Relaxed structures from a DFT study of these cases:
- the Σ5 (210)[001] symmetric tilt grain boundary in L12 Al3Sc; pulled along its normal at 0 K with the lateral lattice held, 56-site bicrystal 4.1 Å across at its narrowest with boundaries 13 Å apart
- a perfect crystal of L12 Al3Sc; pulled normal to (210) at 0 K with the lateral lattice held and no shear, in its smallest cell

They can include metastable forms, forms that only their symmetry keeps from distorting, and reference structures, such as a clean host or a free molecule. Many lattices were held, and may come from another functional. Learned potentials proposed many of the starting structures, and made any amorphous part.

A periodic cell (3 Al and 1 Sc atoms), relaxed in PBEsol with the lattice held, which leaves a tensile stress of 14.0 GPa along z:
4
Lattice="0 1.8219 4.1904 0 -3.6438 2.0952 4.0739 0 0" pbc="T T T"
Sc 0 0 0
Al 2.037 -1.822 1.048
Al 2.037 0.911 2.095
Al 0 -0.911 3.143

A periodic cell (3 Al and 1 Sc atoms), relaxed in PBEsol with the lattice held, which leaves a tensile stress of 14.9 GPa along z:
4
Lattice="0 1.8219 4.2997 0 -3.6438 2.1499 4.0739 0 0" pbc="T T T"
Sc 0 0 0
Al 2.037 -1.822 1.075
Al 2.037 0.911 2.15
Al 0 -0.911 3.225

A periodic cell (3 Al and 1 Sc atoms), relaxed in PBEsol with the lattice held, which leaves a tensile stress of 15.6 GPa along z:
4
Lattice="0 1.8219 4.4091 0 -3.6438 2.2045 4.0739 0 0" pbc="T T T"
Sc 0 0 0
Al 2.037 -1.822 1.102
Al 2.037 0.911 2.205
Al 0 -0.911 3.307

A periodic cell (3 Al and 1 Sc atoms), relaxed in PBEsol with the lattice held, which leaves a tensile stress of 16.1 GPa along z:
4
Lattice="0 1.8219 4.5184 0 -3.6438 2.2592 4.0739 0 0" pbc="T T T"
Sc 0 0 0
Al 2.037 -1.822 1.13
Al 2.037 0.911 2.259
Al 0 -0.911 3.389

A periodic cell (3 Al and 1 Sc atoms), relaxed in PBEsol with the lattice held, which leaves a tensile stress of 16.4 GPa along z:
4
Lattice="0 1.8219 4.6277 0 -3.6438 2.3138 4.0739 0 0" pbc="T T T"
Sc 0 0 0
Al 2.037 -1.822 1.157
Al 2.037 0.911 2.314
Al 0 -0.911 3.471

A periodic cell (3 Al and 1 Sc atoms), relaxed in PBEsol with the lattice held, which leaves a tensile stress of 16.6 GPa along z:
4
Lattice="0 1.8219 4.737 0 -3.6438 2.3685 4.0739 0 0" pbc="T T T"
Sc 0 0 0
Al 2.037 -1.822 1.184
Al 2.037 0.911 2.369
Al 0 -0.911 3.553

A periodic cell (3 Al and 1 Sc atoms), relaxed in PBEsol with the lattice held, which leaves a tensile stress of 16.6 GPa along z:
4
Lattice="0 1.8219 4.8463 0 -3.6438 2.4232 4.0739 0 0" pbc="T T T"
Sc 0 0 0
Al 2.037 -1.822 1.212
Al 2.037 0.911 2.423
Al 0 -0.911 3.635

A periodic cell (3 Al and 1 Sc atoms), relaxed in PBEsol with the lattice held, which leaves a tensile stress of 16.4 GPa along z:
4
Lattice="0 1.8219 4.9556 0 -3.6438 2.4778 4.0739 0 0" pbc="T T T"
Sc 0 0 0
Al 2.037 -1.822 1.239
Al 2.037 0.911 2.478
Al 0 -0.911 3.717

A periodic cell (3 Al and 1 Sc atoms), relaxed in PBEsol with the lattice held, which leaves a tensile stress of 15.9 GPa along z:
4
Lattice="0 1.8219 5.0649 0 -3.6438 2.5325 4.0739 0 0" pbc="T T T"
Sc 0 0 0
Al 2.037 -1.822 1.266
Al 2.037 0.911 2.532
Al 0 -0.911 3.799

A periodic cell (3 Al and 1 Sc atoms), relaxed in PBEsol with the lattice held, which leaves a tensile stress of 15.3 GPa along z:
4
Lattice="0 1.8219 5.1743 0 -3.6438 2.5871 4.0739 0 0" pbc="T T T"
Sc 0 0 0
Al 2.037 -1.822 1.294
Al 2.037 0.911 2.587
Al 0 -0.911 3.881

A periodic cell (3 Al and 1 Sc atoms), relaxed in PBEsol with the lattice held, which leaves a tensile stress of 16.5 GPa along z:
4
Lattice="0 1.8219 4.901 0 -3.6438 2.4505 4.0739 0 0" pbc="T T T"
Sc 0 0 0
Al 2.037 -1.822 1.225
Al 2.037 0.911 2.45
Al 0 -0.911 3.676

A periodic cell (3 Al and 1 Sc atoms), relaxed in PBEsol with the lattice held, which leaves a tensile stress of 16.6 GPa along z:
4
Lattice="0 1.8219 4.8736 0 -3.6438 2.4368 4.0739 0 0" pbc="T T T"
Sc 0 0 0
Al 2.037 -1.822 1.218
Al 2.037 0.911 2.437
Al 0 -0.911 3.655

A periodic cell (3 Al and 1 Sc atoms), relaxed in RPBE with the lattice held, which leaves a tensile stress of 0.0 GPa along z:
4
Lattice="0 1.8504 3.7009 0 -3.7009 1.8504 4.1377 0 0" pbc="T T T"
Sc 0 0 0
Al 2.069 -1.85 0.925
Al 2.069 0.925 1.85
Al 0 -0.925 2.776

A periodic cell (3 Al and 1 Sc atoms), relaxed in RPBE with the lattice held, which leaves a tensile stress of 4.4 GPa along z:
4
Lattice="0 1.8504 3.8119 0 -3.7009 1.9059 4.1377 0 0" pbc="T T T"
Sc 0 0 0
Al 2.069 -1.85 0.953
Al 2.069 0.925 1.906
Al 0 -0.925 2.859

A periodic cell (3 Al and 1 Sc atoms), relaxed in RPBE with the lattice held, which leaves a tensile stress of 7.7 GPa along z:
4
Lattice="0 1.8504 3.9229 0 -3.7009 1.9615 4.1377 0 0" pbc="T T T"
Sc 0 0 0
Al 2.069 -1.85 0.981
Al 2.069 0.925 1.961
Al 0 -0.925 2.942

A periodic cell (3 Al and 1 Sc atoms), relaxed in RPBE with the lattice held, which leaves a tensile stress of 9.6 GPa along z:
4
Lattice="0 1.8504 4.0339 0 -3.7009 2.017 4.1377 0 0" pbc="T T T"
Sc 0 0 0
Al 2.069 -1.85 1.008
Al 2.069 0.925 2.017
Al 0 -0.925 3.025

A periodic cell (3 Al and 1 Sc atoms), relaxed in RPBE with the lattice held, which leaves a tensile stress of 11.1 GPa along z:
4
Lattice="0 1.8504 4.145 0 -3.7009 2.0725 4.1377 0 0" pbc="T T T"
Sc 0 0 0
Al 2.069 -1.85 1.036
Al 2.069 0.925 2.072
Al 0 -0.925 3.109

A periodic cell (3 Al and 1 Sc atoms), relaxed in RPBE with the lattice held, which leaves a tensile stress of 12.2 GPa along z:
4
Lattice="0 1.8504 4.256 0 -3.7009 2.128 4.1377 0 0" pbc="T T T"
Sc 0 0 0
Al 2.069 -1.85 1.064
Al 2.069 0.925 2.128
Al 0 -0.925 3.192

A periodic cell (3 Al and 1 Sc atoms), relaxed in RPBE with the lattice held, which leaves a tensile stress of 13.1 GPa along z:
4
Lattice="0 1.8504 4.367 0 -3.7009 2.1835 4.1377 0 0" pbc="T T T"
Sc 0 0 0
Al 2.069 -1.85 1.092
Al 2.069 0.925 2.184
Al 0 -0.925 3.275

A periodic cell (3 Al and 1 Sc atoms), relaxed in RPBE with the lattice held, which leaves a tensile stress of 13.7 GPa along z:
4
Lattice="0 1.8504 4.478 0 -3.7009 2.239 4.1377 0 0" pbc="T T T"
Sc 0 0 0
Al 2.069 -1.85 1.12
Al 2.069 0.925 2.239
Al 0 -0.925 3.359

A periodic cell (3 Al and 1 Sc atoms), relaxed in RPBE with the lattice held, which leaves a tensile stress of 14.1 GPa along z:
4
Lattice="0 1.8504 4.5891 0 -3.7009 2.2945 4.1377 0 0" pbc="T T T"
Sc 0 0 0
Al 2.069 -1.85 1.147
Al 2.069 0.925 2.295
Al 0 -0.925 3.442

A periodic cell (3 Al and 1 Sc atoms), relaxed in RPBE with the lattice held, which leaves a tensile stress of 14.4 GPa along z:
4
Lattice="0 1.8504 4.7001 0 -3.7009 2.3501 4.1377 0 0" pbc="T T T"
Sc 0 0 0
Al 2.069 -1.85 1.175
Al 2.069 0.925 2.35
Al 0 -0.925 3.525

A periodic cell (3 Al and 1 Sc atoms), relaxed in RPBE with the lattice held, which leaves a tensile stress of 14.6 GPa along z:
4
Lattice="0 1.8504 4.8111 0 -3.7009 2.4056 4.1377 0 0" pbc="T T T"
Sc 0 0 0
Al 2.069 -1.85 1.203
Al 2.069 0.925 2.406
Al 0 -0.925 3.608

A periodic cell (3 Al and 1 Sc atoms), relaxed in RPBE with the lattice held, which leaves a tensile stress of 14.6 GPa along z:
4
Lattice="0 1.8504 4.9222 0 -3.7009 2.4611 4.1377 0 0" pbc="T T T"
Sc 0 0 0
Al 2.069 -1.85 1.231
Al 2.069 0.925 2.461
Al 0 -0.925 3.692

A periodic cell (3 Al and 1 Sc atoms), relaxed in RPBE with the lattice held, which leaves a tensile stress of 14.3 GPa along z:
4
Lattice="0 1.8504 5.0332 0 -3.7009 2.5166 4.1377 0 0" pbc="T T T"
Sc 0 0 0
Al 2.069 -1.85 1.258
Al 2.069 0.925 2.517
Al 0 -0.925 3.775

A periodic cell (3 Al and 1 Sc atoms), relaxed in RPBE with the lattice held, which leaves a tensile stress of 13.9 GPa along z:
4
Lattice="0 1.8504 5.1442 0 -3.7009 2.5721 4.1377 0 0" pbc="T T T"
Sc 0 0 0
Al 2.069 -1.85 1.286
Al 2.069 0.925 2.572
Al 0 -0.925 3.858

A periodic cell (3 Al and 1 Sc atoms), relaxed in RPBE with the lattice held, which leaves a tensile stress of 13.3 GPa along z:
4
Lattice="0 1.8504 5.2552 0 -3.7009 2.6276 4.1377 0 0" pbc="T T T"
Sc 0 0 0
Al 2.069 -1.85 1.314
Al 2.069 0.925 2.628
Al 0 -0.925 3.941

A periodic cell (3 Al and 1 Sc atoms), relaxed in RPBE with the lattice held, which leaves a tensile stress of 14.5 GPa along z:
4
Lattice="0 1.8504 4.9777 0 -3.7009 2.4888 4.1377 0 0" pbc="T T T"
Sc 0 0 0
Al 2.069 -1.85 1.244
Al 2.069 0.925 2.489
Al 0 -0.925 3.733

A periodic cell (3 Al and 1 Sc atoms), relaxed in RPBE with the lattice held, which leaves a tensile stress of 14.5 GPa along z:
4
Lattice="0 1.8504 4.9499 0 -3.7009 2.475 4.1377 0 0" pbc="T T T"
Sc 0 0 0
Al 2.069 -1.85 1.237
Al 2.069 0.925 2.475
Al 0 -0.925 3.712
